DFT results

## amorphous In-Ga-Zn oxide (In:Ga:Zn = 3:1:2), O atom (bonded to 4 In; 3.50 Å from the defect) at an O vacancy holding two H (charge +2; as one H on metal and a hydroxyl; the missing O was bonded to 1 In and 2 Zn; nearest metals Zn at 1.9 Å, Zn at 2.0 Å, In at 2.1 Å, In at 3.3 Å and Ga at 3.4 Å)
r²SCAN results
remark: not checked against measurements; a learned potential made the glass; without the cell's charged background, about 0.2 eV higher per unit of positive charge; with the core hole its sign may differ
O 1s BE shift (initial state only) vs. mean O BE of the defect-free film: -0.35 eV
initial-state contribution to the O 1s binding energy shift, referenced to the same atom with no defect present: -0.05 eV

## polar orthorhombic (Pca21) HfO₂ with La on 6.25% of the cation sites and Ta on 6.25% of the cation sites, film orientation (001), biaxial strain +2%, one Hf₂₈La₂Ta₂O₆₄ SQS, switching path: uniform, via Pbcm, oxygen through the cation planes
r2SCAN+rVV10 results
remark: not checked against measurements
transition-state energy for polarization switching, relative to the initial polar state: 164.9 meV per formula unit
ΔE between final and initial polarization states, E_final − E_initial, with dopants kept on their original sites: 0.1 meV per formula unit
half the switched polarization along c: 72.1 μC cm⁻²

## reaction of Ni(tmeda)Cl₂ with Cl in the gas phase to form Ni(CH₃N(CH₂)CH₂CH₂N(CH₃)CH₃)Cl₂ + HCl, tmeda: tetramethylethylenediamine
transition-state theory with Eckart tunneling on ωB97M-V//ωB97X-D3(BJ) results
remark: not checked against measurements; spin-contaminated; part of the path wasn't followed, so the barrier may be higher; a lower saddle may exist
log10(k∞/cm³ molecule⁻¹ s⁻¹) at 100 °C: -22.4
log10(k∞/cm³ molecule⁻¹ s⁻¹) at 200 °C: -20.5
log10(k∞/cm³ molecule⁻¹ s⁻¹) at 300 °C: -19.1
log10(k∞/cm³ molecule⁻¹ s⁻¹) at 400 °C: -18.2

## the reaction 5/2 Al(C2H5)3(g) + 1/2 [RuF5]2(g) → Ru(s) + 5/2 Al(C2H5)2F(g) + 5/2 C2H4(g) + 5/2 HF(g)
optB88-vdW//rev-vdW-DF2 results
remark: this method missed its lab check, putting depositions too far uphill
electronic energy of reaction: -4.61 eV
ΔG_rxn (200 °C, each gas at 1 bar): -7.95 eV
ΔG_rxn (300 °C, each gas at 1 bar): -8.60 eV
ΔG_rxn (400 °C, each gas at 1 bar): -9.24 eV

## AbC BaC-stacked HfSSe on HfS₂, with HfSSe ordered Se-Hf-S from the bottom, stacking written from the bottom layer up, anion sites capitalized, lattice mismatch fully accommodated by strain
r2SCAN+rVV10 results
remark: not checked against measurements
E_tot − E_tot(AbC AcB stacking): 2.28 meV per unit cell
vdW gap d_vdW (atomic plane to atomic plane): 3.155 Å
dipole potential step (upper vacuum relative to lower vacuum): -17.8 mV
frequency of the shearing vibration between rigid layers: 12.7 cm^-1
layer-breathing mode (LBM) frequency for rigid layers: 29.1 cm^-1
2D electron density lost by the bottom layer to the top layer: 0.99 ×10¹² cm⁻²

## α-Al₂O₃ (R3̄c), Ruᵢ defect, charge +1, spin 1/2, about Ci symmetry, nucleus: O with 4 Al at 1.89 to 2.13 Å and 1 Ru at 2.08 Å, 2.08 Å from the atom with the most spin, mean of 4 alike
DD-PBE0 on HSE06 geometries results
¹⁷O A_iso: -5.56 MHz
axial component of the ¹⁷O hyperfine tensor, (A∥ − A_iso)/2: -1.56 MHz
spin-up minus spin-down electron count in the atom's Voronoi cell: 0.004 electrons

## Al (Fm3̄m), Rh_Al at the 60° 1/2⟨110⟩ dislocation, dislocation with b = 1/2⟨110⟩ lying along ⟨110⟩ in the (111) slip plane, defect–image distance 8.5 Å along the line
r2SCAN on PBEsol geometries results
remark: this method missed its lab check
binding energy to the dislocation (positive = attractive): 0.24 eV

## clean GaN(101̄0) surface, ordered monolayer of the carboxylic acid C13H26O2 (R-COOH → RCOO* + H*, R = dodecyl, H* on a surface anion), grafting density 2.43 molecules/nm², 2 per simulation cell
rev-vdW-DF2 results
remark: this kind of calculation missed its lab check
monolayer height, measured from the uncoated surface's highest atom to the molecules' highest atom with H omitted: 8.6 Å

## bare monoclinic ZrO2(001), ordered monolayer of the phosphonic acid C12H27O3P (R-PO(OH)2 → RPO3H* + H*, R = dodecyl, H* on a surface anion)
r2SCAN+rVV10 on rev-vdW-DF2 geometries results
remark: not checked against measurements; the surface may rebuild to a lower form; a small difference, which magnifies errors; at one density or more, includes a rearrangement of the surface; at one density or more, protons moved, so the layer isn't quite the equation's product
reaction energy ΔEr per molecule inserted into the monolayer (from 2.48 to 3.73 molecules/nm², negative if downhill): -3.8 eV

## amorphous InGaZnO₄ cooled from the melt at 3 K/ps, O atom (of a hydroxyl; neighbours Ga at 1.94 Å (which has 5 O), In at 2.29 Å (6 O), In at 2.62 Å (6 O); H at 0.972 Å; 0.97 Å from the defect) at interstitial H (charge +1; as a hydroxyl; nearest metals Ga at 2.5 Å, In at 2.7 Å, Ga at 2.9 Å, In at 3.1 Å and Zn at 3.1 Å), 1 eV broadening applied, energy calibrant: measured ZnO peak
r2SCAN with half a core hole results
remark: such values missed their lab check; a learned potential made the glass
oxygen K-edge photoabsorption onset (defined by σ reaching 0.25 Mb): 533.90 eV
intensity-weighted mean energy of the O K-edge absorption (528–548 eV): 539.74 eV
energy position of peak 1 of 2 in the O K-edge X-ray absorption near-edge structure: 535.7 eV
absorption peak position E_peak at the O K edge (peak 2 of 2): 539.4 eV

## initially clean Ir(100) after adsorption of 13.6 N atoms per nm², reaction NH3(g) → N(surface) + 3/2 H2(g), 1.18 nm² slab cell
rev-vdW-DF2//r2SCAN+rVV10 results
remark: r2SCAN+rVV10 missed its lab check; a rebuilt layer, which a real surface needn't reach
cumulative average reaction energy up to this coverage, starting from zero: 1.21 eV

## SiH₃/Si-terminated Mo₃Si(110) with an O precoverage of 5.9 nm⁻², slab cell with a surface area of 1.35 nm²
r2SCAN+rVV10//rev-vdW-DF2 results
remark: the same calculation in rev-vdW-DF2 missed its lab check on clean surfaces
energy of formation from SiH₄(g) and H₂(g): -1.35 eV
change in adsorption energy relative to the clean surface (positive = weaker binding): -0.04 eV

## dissociation of adsorbed SiH₃CH₃ into adsorbed SiH₂CH₃ and H on Cl-covered, Si-terminated tetragonal MoSi₂(112) (8.1 Cl nm⁻²), slab cell with a surface area of 1.24 nm²
r2SCAN+rVV10//rev-vdW-DF2 results
remark: the same calculation in rev-vdW-DF2 missed its lab check on clean surfaces' barriers; the layer has a lower arrangement that the search missed; the surface itself rearranges; the layer rearranges into a higher form than its reference, and a lower one may exist; may include a further rebuilding of the surface; it binds differently on the clean surface
ETS(covered) − ETS(clean), both relative to the gas phase: 1.22 eV

## InGaZnO4 (R3m) with B on 11.1% of the Zn sites (1.4×10²¹ cm⁻³), crystal with Ga and Zn in separate layers, periodic array of neutral dopants, at the undoped r2SCAN lattice, site symmetry m, no spin-orbit coupling
r²SCAN results
remark: not checked against measurements; another form is close in energy, and other methods may prefer it
Ω_cell × rms electron–dopant matrix element Mkk′ for k and k′ 0.73 Å⁻¹ apart at 1.51 eV from the band edge: 13 eV Å³

## GaMe3 adsorbed on GaAs(100)-(2×2), ending in As-S pairs, coverage 0.78 per nm², reacted: split into GaC2H6 (on As and S) and CH3 (on As), 1 Ga-C bond opened
r2SCAN+rVV10 results
remark: not checked against measurements; other products may be lower
reactive adsorption energy relative to the gas-phase molecule (negative = exothermic): -2.17 eV

## initially clean Pd(111) after adsorption of 15.3 Cl atoms per nm², removal of one surface atom as Pd(g), 0.79 nm² slab cell
rev-vdW-DF2//r2SCAN+rVV10 results
remark: not checked against measurements; a rebuilt layer, which a real surface needn't reach; an upper bound; its electronic state is in doubt; r2SCAN+rVV10's magnetism here may be an artefact
energy required for removal at the least strongly held site found, any ligands being taken from the surface: 3.97 eV

## dissociation of adsorbed HBr into Br* and H* on Mo(321) at a Br precoverage of 7.2 nm⁻², slab cell with a surface area of 1.11 nm²
harmonic transition-state theory on r2SCAN+rVV10//rev-vdW-DF2 results
remark: the same calculation in rev-vdW-DF2 missed its lab check on clean surfaces' barriers; the saddle is mainly another motion than the bond's breaking
log10 of the forward rate coefficient in s⁻¹ at 200 °C: 11.7
log10 of the forward rate coefficient in s⁻¹ at 300 °C: 11.9
log10 of the forward rate coefficient in s⁻¹ at 400 °C: 12.1
base-10 logarithm of the per-site reverse rate constant in s⁻¹ at 300 °C and unit coverages: -6.7

## Ge(111):H (1 H per top Ge), etch step (*Ge)SiH2F → *GeH + SiHF(g) (SiHF leaving), A_cell = 1.25 nm²
r2SCAN+rVV10 results
remark: the saddle covers only part of the step
zero point correction to the reaction barrier: -0.08 eV

## dissociation of adsorbed HI into adsorbed H and I on Rh(111) with 9.9 preadsorbed CO per nm², slab cell with a surface area of 1.01 nm²
harmonic transition-state theory on RPBE//rev-vdW-DF2 results
remark: the layer rearranges into a higher form than its reference, and a lower one may exist; the reactant is unbound in this method, so this means little
log10 of the forward rate coefficient in s⁻¹ at 200 °C: 8.2
log10 of the forward rate coefficient in s⁻¹ at 300 °C: 9.0
log10 of the forward rate coefficient in s⁻¹ at 400 °C: 9.5

## Mg-doped Rh(111)/bcc Ta(110) coincidence interface, area per solute 0.75 nm², surface cell ratio 6:5, relative rotation 19.5°, residual Ta strain -0.4% / -2.4%
PBEsol results
remark: the same calculation in r2SCAN missed its lab check; an idealized interface, with no sites tried inside the Ta; the conductor would break within itself first
Rice-Wang embrittlement energy per solute atom, signed negative for embrittlers and positive for cohesion enhancers, solute ending up on the Rh fracture surface: -0.64 eV

## amorphous Ga-Zn-O with Ga:Zn = 2:1, Ga atom (bonded to 4 O; 3.57 Å from the defect) at an O vacancy holding two H (charge +2; as one H on metal and a hydroxyl; the missing O was bonded to 2 Ga and 1 Zn; nearest metals Ga at 1.7 Å, Zn at 2.0 Å, Ga at 2.5 Å, Zn at 2.9 Å and Ga at 3.1 Å)
r²SCAN results
remark: such values missed their lab check; a learned potential made the glass; includes a lasting rearrangement of the glass
⁷¹Ga NMR quadrupolar coupling parameter C_Q: 9.6 MHz
quadrupolar asymmetry parameter ηQ: 0.46

## ZrHCl3 adsorbed on Al-terminated D023-ZrAl3(110)
r2SCAN+rVV10//rev-vdW-DF2 results
remark: the same calculation in rev-vdW-DF2 missed its lab check
formation energy E_f with respect to solid zirconium and gaseous HCl and H₂: -6.90 eV

## OH-terminated α-cristobalite SiO₂(101) bearing 4.9 single Si–OH groups per square nanometer, N atom (in C6H18N3Ta; bonded to 2 C and Ta; one of 3 alike) of the adsorbed product of the step O-Ta(NMe2)4* + H → O-Ta(NMe2)3* + HNMe2 (earlier: Ta(NMe2)5 binds at O-H and loses NMe2 as HNMe2), at a coverage of 0.61/nm²
r2SCAN ΔSCF on r2SCAN+rVV10 geometries results
remark: not checked against measurements; the product may have lower forms
shift of the N 1s binding energy relative to N bonded to 2 C and Ta in gaseous Ta(NMe2)5, mean over 5 alike atoms: 0.84 eV
ground-state (initial-state) contribution to the N 1s binding-energy shift relative to N bonded to 2 C and Ta in gaseous Ta(NMe2)5, averaged over 5 such atoms: 1.22 eV
final-state (screening) part of the N 1s shift relative to N bonded to 2 C and Ta in gaseous Ta(NMe2)5, a mean over 5 such atoms: -0.38 eV

## WCl5 adsorbed on bare Ti(0001), coverage 0.84 per nm², intact
vdW-DF2 results
remark: at best metastable, as a reacted form is lower in r2SCAN+rVV10
closest bonding distance of adsorbate W to surface Ti: 2.59 Å